Simulation summary

Q: What does HISS give for oxygen vacancy in amorphous In–Ga–Zn–O (In:Ga:Zn = 3:1:1) (average over sites, Fermi energy at the conduction band bottom, with respect to ½O$_{2}$) (remark: a learned potential made the glass; not checked against measurements)?
A: The formation energy (charge +2) is 3.69 eV.

Task: estimate the transition-state theory on rev-vdW-DF2//r²SCAN+rVV10 result for the reaction [C5H14NSi]* + MoO2Cl2 → Cl* + [C5H14NSi]MoO2Cl* at a full inhibitor layer of (dimethylamino)trimethylsilane (bound by SiMe3(NMe2) → SiC5H14N* + ½ H2; 2.0 per nm²) on pristine Co(0001) (1.47 nm² slab cell, gas phase at 10 Pa) (remark: not checked against measurements; an upper limit; with estimated vibrations).
Answer: log10 of the reaction probability per collision (400 °C) 0.0

Task: estimate the HSE result for Au at the Si position (Au$_{\mathrm{Si}}$) in beta-Si$_{3}$N$_{4}$ (q = -2, S = 1/2, approximately C1 symmetry).
Answer: net spin on all the Au atoms 0.48 electrons, net spin on all the N atoms 0.48 electrons and net spin on all the Si atoms 0.04 electrons

Q: What does harmonic transition-state theory on r²SCAN+rVV10//rev-vdW-DF2 give for SiBrCl$_{2}$* → SiCl$_{2}$* + Br* on C49 TiSi$_{2}$(021) (Si-terminated, a < c < b setting) (remark: the same calculation in rev-vdW-DF2 missed its lab check on barriers)?
A: The log10 of the forward rate constant in s⁻¹ (200 °C) is 7.9, the log10 of the forward rate constant in s⁻¹ (300 °C) is 8.8, the log10 of the forward rate constant in s⁻¹ (400 °C) is 9.4 and the log10 of the backward rate constant in s⁻¹ (300 °C, per site at unit coverages) is 2.0.

Task: estimate the HSE result for the Ga–Fe complex (Ga$_{\mathrm{Si}}$–Fe$_{\mathrm{i}}$) in Si (charge +1, spin 2, about Cs symmetry, nucleus: Ga with 4 Si at 2.34 to 2.49 Å and 1 Fe at 2.43 Å, part of the defect, 2.43 Å from the atom with the most spin) (remark: the isotropic part lacks core polarization).
Answer: principal ⁶⁹Ga hyperfine value (smallest in size) -5.76 MHz, principal ⁶⁹Ga hyperfine value (middle in size) -13.7 MHz and principal ⁶⁹Ga hyperfine value (largest in size) -25.4 MHz

Task: estimate the r²SCAN+rVV10 result for HfO$_{2}$ in the polar orthorhombic phase (space group Pca2_1, No. 29) with uncompensated V_O on 3.12% of O sites ((001)-oriented film, +2% biaxial strain, Hf$_{32}$O$_{62}$ supercell) (remark: not checked against measurements).
Answer: computed band gap (counting any defect levels) 1.52 eV

Q: What does PBEsol + transition-state theory with r²SCAN vibrations give for the Si vacancy on Si-terminated C49 ZrSi2(130) (ideal cut, lowest-energy termination) (remark: the same calculation in r2SCAN missed its lab check on pure metals' adatoms; this ideal face wouldn't be stable in equilibrium)?
A: The log10 of the defect's own diffusion coefficient in cm²/s at 300 °C (along [001]) is -4.8.

Q: What does r²SCAN+rVV10 give for aminated monoclinic HfO2(001), with 3.8 bridging NH2 and 3.8 bridging OH per nm², after replacing 0.9 NH2 per nm² by Br (periodic surface cell, 1.05 nm² in area) (remark: a rebuilt layer, which a real surface needn't reach; the starting surface has a lower form)?
A: The number of broken back bonds in the cell is 2.

Q: What does HSE06 on r²SCAN geometries give for an In atom (bonded to 6 O; 3.97 Å from the defect) at an O vacancy holding two H (charge 0; as two H on metals; the missing O was bonded to 3 In and 1 Ga; nearest metals In at 2.2 Å, In at 2.2 Å, In at 2.2 Å, Ga at 2.3 Å and In at 3.1 Å) in amorphous mixed oxide of indium, gallium and zinc in the atomic proportions 4:1:1 (remark: such values missed their lab check, which had only other elements; a learned potential made the glass; the sign means little, as η is near 1)?
A: The quadrupole coupling C_Q of ¹¹⁵In is 326 MHz.

Q: What does RPBE give for ScGe [No. 63] (remark: not checked against measurements)?
A: The Fermi surface area summed over both spins is 18.9 Å⁻², the mean Fermi velocity is 4.66 ×10⁵ m/s and the density of states at the Fermi level is 0.529 states/(eV atom).

Q: What does harmonic transition-state theory on RPBE//rev-vdW-DF2 give for the surface reaction HCl* + O* → OH* + Cl* on the Mo(321) surface (remark: no saddle was found on the path)?
A: The log10 of the backward rate constant in s⁻¹ (300 °C, per site at unit coverages) is -4.2.

Q: What does a mean-field microkinetic model on rev-vdW-DF2 (worse than guessing on published processes) give for thermal ALD of CoAl on Al/Co-terminated CoAl(110) from CoCp2, then AlCl3, then H2 (doses: 10 Pa for 2 s then 100 Pa for 10 s then 100 Pa for 10 s, with 5 s purges) (remark: this model missed its lab check; the model has no sink for the precursor's carbon, so any that stays limits growth; no growth of CoAl; that may be false, as this functional puts deposition too far uphill)?
A: The net Al growth per cycle (200 °C) is 0.00 atoms/nm² and the net Co growth per cycle (200 °C) is 0.00 atoms/nm².

Task: estimate the optB88-vdW//rev-vdW-DF2 result for the reaction cod* + O* → cyclo[CH2CH2CHCHCH2CHCHCH]* + OH* on Rh(111) (cod: 1,5-cyclooctadiene) (remark: not checked against measurements).
Answer: reaction energy (each species adsorbed separately) -0.29 eV

Task: estimate the B2GP-PLYP-D3(BJ)//ωB97X-D3(BJ) result for the gas-phase dissociative electron attachment e⁻ + BCl2(acac) → BCl2 + acac⁻ (acac: acetylacetonato) (remark: not checked against measurements).
Answer: thermochemical threshold energy at 0 K 2.97 eV

Q: What does HSE06 ΔSCF on r²SCAN geometries give for a metal with a share of the trapped electrons at an O vacancy holding one H (charge -1; with two electrons trapped on metals) in non-crystalline In-Zn oxide of metal composition In:Zn = 1:5 (remark: not checked against measurements; a learned potential made the glass; most sites may ionize in a larger cell; most sites are probably less stable than at charge +1)?
A: The scatter (1σ) of the core-level Zn 2p binding-energy shift (over 6 sites where that is Zn) is 0.39 eV.

Task: estimate the r²SCAN+rVV10 result for a self-standing TiO$_{2}$(100) film of 2 cationic layers derived from the bulk brookite structure (Miller indices referred to a 9.2 × 5.4 × 5.1 Å cell, clean surface) (remark: not checked against measurements; the film left that phase as it relaxed, and what it became depends on the search; these methods wrongly put other TiO2 phases below rutile).
Answer: energy relative to the bulk rutile (P42/mnm) phase 856.2 meV per cation

Q: What does PBE0-D3(BJ) give for the gas-phase reaction TaCl4(StBu) → TaCl4(SH) + Me2C=CH2 (remark: not checked against measurements)?
A: The reaction enthalpy at 298 K is 80.0 kJ/mol and the reaction entropy at 298 K and 1 bar is 186 J/(mol K).

Task: estimate the LDA result for wurtzite GaN co-doped with Ca (16.7% of cation sites) and Hf (16.7% of cation sites) ((0001)-oriented film at +2% biaxial strain, single Ga$_{32}$Ca$_{8}$Hf$_{8}$N$_{48}$ special quasirandom structure, monodomain) (remark: not checked against measurements).
Answer: piezoelectric constant e33 2.06 C/m², piezoelectric constant e31 -0.43 C/m², piezoelectric constant e15 -0.19 C/m² and piezoelectric constant e31,f of a clamped film -1.62 C/m²

Q: What does HSE06-D3(BJ)//r²SCAN+rVV10 give for the reaction GeH4(g) + Cl* → GeH3* + HCl(g) (exchange with a surface group; the two bonds swap partners) at a surface Ge atom next to Ge on Cl-passivated Si(001)-(2×1) (slab model with a 2.36 nm² lateral cell) (remark: not checked against measurements; includes a rearrangement after desorption)?
A: The desorption energy of the gaseous product is -0.14 eV.

Q: What does transition-state theory on r²SCAN+rVV10 give for one Xe atom in non-crystalline SiOCN with 11 atom % H (represented by Si$_{40}$O$_{40}$N$_{18}$C$_{10}$H$_{14}$) (bottleneck ring of one model cell (8 Si, 1 C, 2 N, 5 O), center-to-nearest-atom distance 2.14 Å in the undisturbed glass, minimum contact distance 2.49 Å (Xe···H)) (remark: not checked against measurements; the glass is a bond-switching model; may hold only below about 10^4 Pa; uncertain by an order of magnitude or more; a real film may be far more permeable)?
A: The log10 of the permeability in mol/(m s Pa) (that cell's, dilute gas, 25 °C) is -40.3.

Task: estimate the r²SCAN with semicore states result for an O atom (bonded to 1 In, 1 Ga and 1 Zn at 1.81 to 2.13 Å) in reduced-density amorphous InGaZnO$_{4}$ (ρ = 5.53 g cm⁻³) (quenched sample no. 4, free of defects) (remark: such values missed their lab check; a learned potential made the glass; the sign means little, as η is near 1).
Answer: quadrupole coupling C_Q of ¹⁷O 2.56 MHz

Q: What does HSE06 ΔSCF on HSE06+D3(BJ) geometries give for an O atom (bonded to 5 Hf at 2.13 to 2.79 Å; 2.3 Å from the defect's centre; 6.1 Å into the amorphous HfO2 from the interface) at an O vacancy (charge +2; 6.1 Å into the amorphous HfO2 from the interface) in a stack of amorphous HfO2 on monolayer MoS2 (remark: atoms' shifts narrowly missed their lab check; one small model of the interface; includes a wider rearrangement of the stack)?
A: The core-level O 1s binding-energy shift (relative to the mean line inside the amorphous HfO2 without the defect) is 0.49 eV.

Task: estimate the LAK on r²SCAN geometries result for an In atom (bonded to 5 O; to 6 O without the defect; 2.84 Å from the defect) at an O vacancy (charge +2; the missing O was bonded to 4 In; nearest metals In at 2.1 Å, In at 2.2 Å, In at 2.4 Å, In at 2.8 Å and Zn at 3.0 Å) in non-crystalline In-Zn oxide of metal composition In:Zn = 1:2 (remark: such values missed their lab check, which had only other elements; a learned potential made the glass; includes a lasting rearrangement of the glass).
Answer: quadrupole coupling C_Q of ¹¹⁵In 166 MHz

Q: What does DD-RSH-CAM + a hydrogenic model with r²SCAN's band mass give for an interstitial Cl atom (Cl$_{\mathrm{i}}$) in InN (remark: an unsure finite-size correction; a lower state may be missing; this method missed its lab check)?
A: The transition level above valence band (+1/0) is 0.68 eV and the transition level below conduction band (+1/0) is 0.00 eV.